Simulation summary

gas-phase dissociative ionization e⁻ + Cr(CO)4(SMe2) → Cr(CO)4⁺ + Me2S + 2 e⁻ | PBE0-D3(BJ)//ωB97X-D3(BJ) (remark: not checked against measurements; a ground state's spin is unsure) | thermochemical threshold energy at 0 K 8.47 eV
production of SH⁻ plus MoF$_5$ by dissociative attachment of a free electron to vapor-phase MoF$_5$(SH) | CCSD(T)//ωB97X-D3(BJ) (remark: not checked against measurements; some of this molecule's thresholds have a large triples correction) | thermochemical threshold energy at 0 K -0.92 eV
the gas-phase dissociative ionization e⁻ + GaCl2(NEtMe) → GaCl2 + NEtMe⁺ (rearranged) + 2 e⁻ | CCSD(T)//ωB97X-D3(BJ) (remark: not checked against measurements) | thermochemical threshold energy at 0 K 8.54 eV
gas-phase dissociative electron attachment e⁻ + Cu(nacnac)(NCMe) → Cu(NCMe)⁻ (as loosely held pieces) + nacnac, NCMe: acetonitrile, nacnac: N,N'-dimethyl-2,4-pentanediiminato | ωB97M-V//ωB97X-D3(BJ) (remark: not checked against measurements) | thermochemical threshold energy at 0 K 2.79 eV
gas-phase dissociative ionization e⁻ + GeCl2(NMe2)2 → GeCl2(NMe2) + NMe2⁺ (rearranged) + 2 e⁻ | PBE0-D3(BJ)//ωB97X-D3(BJ) (remark: not checked against measurements) | thermochemical threshold energy at 0 K 8.70 eV
gas-phase dissociative electron attachment e⁻ + Al(EtCp)Me → AlMe + EtCp⁻ | CCSD(T)//ωB97X-D3(BJ) (remark: not checked against measurements) | thermochemical threshold energy at 0 K 0.20 eV
the gas-phase dissociative electron attachment e⁻ + W(CO)4(PMe3) → W(CO)3(PMe3)⁻ + CO | ωB97M-V//ωB97X-D3(BJ) (remark: not checked against measurements) | thermochemical threshold energy at 0 K 0.66 eV
gas-phase dissociative electron attachment e⁻ + CrO2(NMe2)2 → CrO(NMe2)2 + O⁻ | ωB97M-V//ωB97X-D3(BJ) (remark: not checked against measurements; the double hybrid and the other functionals disagree) | thermochemical threshold energy at 0 K 3.08 eV
gas-phase ion-pair formation e⁻ + P(NMe2) → P⁻ + NMe2⁺ (rearranged) + e⁻ | CCSD(T)//ωB97X-D3(BJ) (remark: not checked against measurements; spin-contaminated) | thermochemical threshold energy at 0 K 7.82 eV
gas-phase dissociative electron attachment e⁻ + La(NMe2)3 → La(NMe2)2 + NMe2⁻ | r2SCAN-D4//ωB97X-D3(BJ) (remark: not checked against measurements) | thermochemical threshold energy at 0 K 2.75 eV
the gas-phase dissociative electron attachment e⁻ + Y(iPr)Cl2 → Y(iPr)Cl⁻ (rearranged) + Cl | r2SCAN-D4//ωB97X-D3(BJ) (remark: not checked against measurements) | thermochemical threshold energy at 0 K 4.62 eV
gas-phase dissociative electron attachment e⁻ + GaMe2(hmds) → GaMe2 + hmds⁻, hmds: bis(trimethylsilyl)amido | r2SCAN-D4//ωB97X-D3(BJ) (remark: not checked against measurements) | thermochemical threshold energy at 0 K 1.45 eV
gas-phase dissociative electron attachment e⁻ + InMe2(NMe3) → InMe2⁻ + NMe3 | CCSD(T)//ωB97X-D3(BJ) (remark: not checked against measurements) | thermochemical threshold energy at 0 K -0.56 eV
gas-phase ion-pair formation e⁻ + SiCl2(NMe2) → SiCl2⁻ + NMe2⁺ (rearranged) + e⁻ | ωB97M-V//ωB97X-D3(BJ) (remark: not checked against measurements) | thermochemical threshold energy at 0 K 6.79 eV
reaction Fe(CO)$_4$(PF$_3$)(g) + e⁻ → Fe(CO)$_4$(g) + PF$_3$⁺(g) + 2e⁻ | ωB97M-V//ωB97X-D3(BJ) (remark: not checked against measurements; the double hybrid and the other functionals disagree; a ground state's spin is unsure) | thermochemical threshold energy at 0 K 12.81 eV
gas-phase dissociative ionization e⁻ + SbH(iPr)2 → SbH(iPr)⁺ (rearranged) + iPr + 2 e⁻ | B2GP-PLYP-D3(BJ)//ωB97X-D3(BJ) (remark: not checked against measurements) | thermochemical threshold energy at 0 K 9.76 eV
the gas-phase dissociative electron attachment e⁻ + Te(OH)(OtBu) → Te(OH) + OtBu⁻ | CCSD(T)//ωB97X-D3(BJ) (remark: not checked against measurements) | thermochemical threshold energy at 0 K 0.68 eV
gas-phase ion-pair formation e⁻ + InMe(OtBu) → InMe⁺ + OtBu⁻ + e⁻ | CCSD(T)//ωB97X-D3(BJ) (remark: not checked against measurements) | thermochemical threshold energy at 0 K 7.54 eV
gas-phase ion-pair formation e⁻ + GeH2(NMe2)2 → GeH2(NMe2)⁻ + NMe2⁺ (rearranged) + e⁻ | r2SCAN-D4//ωB97X-D3(BJ) (remark: not checked against measurements) | thermochemical threshold energy at 0 K 7.21 eV